According to rVV10, Cl₂IK₃(112̄0) surface (P3̄m1, #164) (11.4 Å slab) has an electron affinity of 2.02 eV.